DFT results

low-density amorphous InGaZnO$_4$ (5.24 g/cm³), Ga atom (neighbours O at 1.84, 1.87, 1.92, 2.07 and 2.09 Å; nearest metal Ga at 3.08 Å; 2.52 Å from the defect) at interstitial H (charge +1; as a hydroxyl; nearest metals Ga at 2.4 Å, Ga at 2.5 Å, Ga at 2.5 Å, Ga at 2.6 Å and Zn at 2.8 Å) / LAK ΔSCF on r2SCAN geometries (remark: not checked against measurements; a learned potential made the glass; without the cell's charged background, about 0.2 eV higher per unit of positive charge) / E$_B$(Ga 2p) − ⟨E$_B$(Ga 2p, defect-free film)⟩ 0.67 eV
Ga$_2$O$_3$ (amorphous), Ga atom (neighbours O at 1.81, 1.84, 1.85 and 1.91 Å; nearest metal Ga at 3.12 Å; 2.4 Å from the defect) at interstitial H (charge +1; as a hydroxyl; nearest metals Ga at 2.3 Å, Ga at 2.4 Å, Ga at 2.4 Å, Ga at 2.8 Å and Ga at 3.0 Å) / LAK ΔSCF on r2SCAN geometries (remark: not checked against measurements; a learned potential made the glass; without the cell's charged background, about 0.2 eV higher per unit of positive charge) / E$_B$(Ga 2p) − ⟨E$_B$(Ga 2p, defect-free film)⟩ 0.53 eV
HfO$_2$/GaAs(110), Ga atom (bonded to 1 H at 1.56 Å and 3 As at 2.47 to 2.48 Å; 1.0 Å into the GaAs from the interface) in a stack / r2SCAN ΔSCF on HSE06 geometries (remark: atoms' shifts narrowly missed their lab check; one small model of the interface) / E$_B$ − ⟨E$_B$⟩ for Ga 2p (average taken inside the GaAs) -0.45 eV
amorphous InGaZnO_x (In/Ga/Zn molar ratio 2/3/1), Ga atom (neighbours O at 1.87, 1.90, 1.91, 1.98 and 2.05 Å; nearest metal Zn at 2.66 Å), defect-free quenched configuration #2 / LAK ΔSCF on r2SCAN geometries (remark: not checked against measurements; a learned potential made the glass) / E$_B$(Ga 2p) − ⟨E$_B$(Ga 2p, defect-free film)⟩ 0.24 eV
amorphous InGaZnO_x (In/Ga/Zn molar ratio 1/2/1), Ga atom (neighbours O at 1.86, 1.87, 1.87 and 1.88 Å; nearest metal Ga at 2.88 Å; 2.31 Å from the defect) at an O vacancy (charge +2; the missing O was bonded to 2 Ga and 1 Zn; nearest metals Zn at 2.2 Å, Ga at 2.3 Å, Ga at 2.3 Å, Ga at 3.0 Å and Ga at 3.2 Å) / LAK ΔSCF on r2SCAN geometries (remark: not checked against measurements; a learned potential made the glass; without the cell's charged background, about 0.2 eV higher per unit of positive charge) / E$_B$(Ga 2p) − ⟨E$_B$(Ga 2p, defect-free film)⟩ 0.60 eV
amorphous InGaZnO_x (In/Ga/Zn molar ratio 1/3/2), Ga atom (neighbours O at 1.84, 1.89, 2.03 and 2.13 Å; H at 1.62 Å; nearest metal Zn at 2.83 Å; 1.62 Å from the defect) at an O vacancy holding one H (charge +1; as H on metal; the missing O was bonded to 3 Ga and 1 Zn; nearest metals Ga at 1.8 Å, Ga at 2.2 Å, Ga at 2.3 Å, Zn at 2.3 Å and Ga at 2.9 Å) / HSE06 ΔSCF on r2SCAN geometries (remark: not checked against measurements; a learned potential made the glass; without the cell's charged background, about 0.2 eV higher per unit of positive charge) / E$_B$(Ga 2p) − ⟨E$_B$(Ga 2p, defect-free film)⟩ 0.12 eV
amorphous InGaZnO_x (In/Ga/Zn molar ratio 1/1/2), Ga atom (neighbours O at 1.79, 1.84, 1.92 and 1.95 Å; nearest metal Zn at 2.73 Å; 2.45 Å from the defect) at interstitial H (charge +1; as a hydroxyl; nearest metals Ga at 2.5 Å, Zn at 2.6 Å, Zn at 2.6 Å, Ga at 2.7 Å and In at 2.7 Å) / r2SCAN ΔSCF (remark: not checked against measurements; a learned potential made the glass; without the cell's charged background, about 0.2 eV higher per unit of positive charge) / E$_B$(Ga 2p) − ⟨E$_B$(Ga 2p, defect-free film)⟩ 0.16 eV
SiO2 on the polar faces of Al0.25Ga0.75N, Ga atom (bonded to 4 N at 1.95 to 1.96 Å; 5.8 Å into the Al0.25Ga0.75N from the interface at the metal face (0001) of Al0.25Ga0.75N) in a stack / r2SCAN ΔSCF on HSE06 geometries (remark: atoms' shifts narrowly missed their lab check; one small model of the interface) / E$_B$ − ⟨E$_B$⟩ for Ga 2p (average taken inside the Al$_{0.25}$Ga$_{0.75}$N) -0.01 eV
SiO$_2$/GaN(1-100), Ga atom (bonded to 4 N at 1.94 to 1.98 Å; 1.6 Å into the GaN from the interface) in a stack / r2SCAN ΔSCF on HSE06 geometries (remark: atoms' shifts narrowly missed their lab check; one small model of the interface) / E$_B$ − ⟨E$_B$⟩ for Ga 2p (average taken inside the GaN) 0.42 eV
amorphous In-Ga oxide (In:Ga = 3:1), Ga atom (with a share of the trapped electrons; neighbours O at 1.83, 1.91 and 1.93 Å; nearest metal In at 2.75 Å; 2.83 Å from the defect) at interstitial H (charge -1; as a hydroxyl; nearest metals In at 2.6 Å, Ga at 2.8 Å, Ga at 2.8 Å, In at 2.9 Å and Ga at 3.0 Å) / r2SCAN ΔSCF (remark: not checked against measurements; a learned potential made the glass; it may ionize in a larger cell; metals trap two of the electrons, and in HSE06 such forms are almost never as stable as charge +1; without the cell's charged background, about 0.2 eV higher per unit of positive charge) / E$_B$(Ga 2p) − ⟨E$_B$(Ga 2p, defect-free film)⟩ -0.60 eV
amorphous InGaZnO_x (In/Ga/Zn molar ratio 2/1/2), Ga atom (neighbours O at 1.85, 1.89 and 1.94 Å; H at 1.54 Å; nearest metal Ga at 2.99 Å; 1.54 Å from the defect) at an O vacancy holding one H (charge +1; as H on metal; the missing O was bonded to 1 In and 2 Ga; nearest metals Ga at 2.1 Å, Ga at 2.4 Å, In at 2.7 Å, Zn at 3.2 Å and Zn at 3.2 Å) / HSE06 ΔSCF on r2SCAN geometries (remark: not checked against measurements; a learned potential made the glass; without the cell's charged background, about 0.2 eV higher per unit of positive charge) / E$_B$(Ga 2p) − ⟨E$_B$(Ga 2p, defect-free film)⟩ 0.13 eV
amorphous gallium zinc oxide with an atomic Ga:Zn ratio of 2:1, Ga atom (neighbours O at 1.83, 1.87 and 1.94 Å; H at 1.56 Å; nearest metal Zn at 2.85 Å; 1.56 Å from the defect) at an O vacancy holding two H (charge 0; as two H on metals; the missing O was bonded to 3 Ga; nearest metals Ga at 1.6 Å, Ga at 2.2 Å, Ga at 3.1 Å, Zn at 3.2 Å and Ga at 3.3 Å) / HSE06 ΔSCF on r2SCAN geometries (remark: not checked against measurements; a learned potential made the glass) / E$_B$(Ga 2p) − ⟨E$_B$(Ga 2p, defect-free film)⟩ 0.09 eV
amorphous InGaZnO_x (In/Ga/Zn molar ratio 2/1/1), Ga atom (with a share of the trapped electrons; neighbours O at 1.85, 1.87 and 1.96 Å; nearest metal In at 2.74 Å; 3.33 Å from the defect) at interstitial H (charge -1; as a hydroxyl; nearest metals In at 2.5 Å, In at 2.7 Å, Zn at 2.7 Å, In at 2.8 Å and Ga at 3.0 Å) / r2SCAN ΔSCF (remark: not checked against measurements; a learned potential made the glass; metals trap two of the electrons, and in HSE06 such forms are almost never as stable as charge +1; includes a lasting rearrangement of the glass; without the cell's charged background, about 0.2 eV higher per unit of positive charge) / E$_B$(Ga 2p) − ⟨E$_B$(Ga 2p, defect-free film)⟩ -0.17 eV
wurtzite GaN in P63mc, As on N's site next to P on N's site, charge 0, atom: Ga with 2 N at 1.91 Å, 1 P at 2.20 Å and 1 As at 2.25 Å, 2.2 Å from the defect / HSE06 ΔSCF on r2SCAN geometries (remark: such values missed their lab check, which had only other elements) / ΔE$_B$(Ga 2p) relative to the perfect crystal -0.33 eV
amorphous InGaZnO_x (In/Ga/Zn molar ratio 1/1/4), Ga atom (neighbours O at 1.81, 1.85, 1.88 and 1.96 Å; nearest metal Zn at 2.95 Å), defect-free quenched configuration #4 / r2SCAN ΔSCF (remark: not checked against measurements; a learned potential made the glass) / E$_B$(Ga 2p) − ⟨E$_B$(Ga 2p, defect-free film)⟩ 0.45 eV
zinc-blende gallium monoarsenide in F-43m, Ge atom occupying an As lattice site, charge -1, atom: Ga with 1 Ge at 2.40 Å and 3 As at 2.47 Å, 2.4 Å from the defect / r2SCAN ΔSCF (remark: such values missed their lab check, which had only other elements; one k-point can split like atoms by about 0.3 eV) / ΔE$_B$(Ga 2p) relative to the perfect crystal -0.60 eV / initial-state component of the gallium 2p XPS chemical shift, referenced to the defect-free host -0.56 eV / final-state relaxation contribution to the Ga 2p BE shift from the perfect-lattice value -0.04 eV
pseudomorphic Al$_{0.25}$Ga$_{0.75}$N layer on a GaN(0001) substrate, Ga atom (bonded to 4 N at 1.95 to 1.96 Å; 6.2 Å into the GaN from the interface at the Ga face (0001) of GaN) in a stack / HSE06 ΔSCF (remark: atoms' shifts narrowly missed their lab check; one small model of the interface; the alloy is an ordered stand-in) / E$_B$ − ⟨E$_B$⟩ for Ga 2p (average taken inside the GaN) 0.00 eV